DFT results

At the rev-vdW-DF2 level, the reaction SiBrN(CH3)2* → N(CH3)2* + SiBr* on Si-terminated ZrSi2(021) (axes c < a < b) shows a N-Si bond length in the transition state (breaking bond) of 2.60 Å, a magnitude of the imaginary vibrational wavenumber at the saddle point, slab kept rigid of 187 cm-1, a q_Bader(ads) at the TS of -0.76 e and a ZPE correction to the forward barrier of -0.02 eV. According to LC-ωPBE-D3(BJ)/SMD//B3LYP-D4, the silicon nitride wet-etch step in which water, aided by HF, cleaves the Si-N bond of the model cluster Si(NHSiH3)3-NH2 in aqueous solution (explicit solvation by 3 further H2O, 1 mol dm⁻³ etchant, by an associative mechanism) (remark: this method missed its lab check; the change with temperature is unreliable; another of the molecules may react from a side branch more easily; ωB97M-V's Si-N barriers are far below those from measured etch rates) has a decadic logarithm of the Eyring–Polanyi rate per bond in s⁻¹ at 80 °C with etchant at 1 mol dm⁻³ of 5.3. According to harmonic transition-state theory on RPBE//rev-vdW-DF2, the reaction Rh(CH2CHCHCH2)(Cp)* + O* → Rh(cyclo[CCHCHCHCH])(CH2CHCHCH2)* + OH* on Rh(211) precovered with 7.9 O per nm² (surface cell area 1.78 nm²) (remark: the layer rearranges into a higher form than its reference, and a lower one may exist; the barrier may be too high, as the path starts above the reactants' lowest state; the surface itself rearranges; may be too fast, as any rise to the separated fragments isn't counted) has a log10 of the forward reaction rate per site in s⁻¹ at unit coverages and 200 °C of -5.8, a log10 of the forward reaction rate per site in s⁻¹ at unit coverages and 300 °C of -2.5 and a log10 of the forward reaction rate per site in s⁻¹ at unit coverages and 400 °C of -0.2. According to rev-vdW-DF2, CH3C(O)2CHC(CH2)O* dissociation to CH3C(O)2CHC(CH)O* + H* at the (100) surface of iridium (remark: this method missed its lab check) has a barrier height from the adsorbed reactant to the transition state of 0.65 eV.